Formula  Symmetry  System  Method  Result
Rh1 V1  Cmmm  (010) surface, terminated by Rh over 2 V  r²SCAN  surface energy 2.90 J/m²
C3 Cr2 Hf2  C2/m  -  r²SCAN  nearest neighbours (Cr–C) 1.97 Å; nearest neighbours (Hf–C) 2.25 Å
F12 O1 Tl2 Zr3  R-3m  (10-14) surface, terminated by half a plane of F over half a plane of F and F, from the bulk band edges  HSE06  ionization potential 8.35 eV
Tl3SnCl7  Cm  -  r2SCAN+rVV10  energy above hull 81 meV/atom; cohesive energy 3.00 eV/atom; density 4.73 g/cm³; formation energy with spin-orbit coupling -1.161 eV/atom
monoclinic double perovskite Sr2CaMoO6  -  -  r²SCAN  nearest neighbours (Mo–O) 1.92 Å; nearest neighbours (Ca–O) 2.29 Å; nearest neighbours (Sr–O) 2.50 Å
ZnTixGe1−xO3 (x = 0.25)  R-3  random solid solution  r²SCAN  energy of formation -1.97 eV per atom
3C-SiC  F-43m  C on Si's site next to C on Si's site  r²SCAN  binding energy (positive if they attract) (C_Si(0) + C_Si(0) → C_Si–C_Si(0)) -0.03 eV
Ga3 Pd5  Pbam  (010) surface, terminated by half a plane of PdGa over Pd  r²SCAN  tensile surface stress averaged over directions 1.9 N/m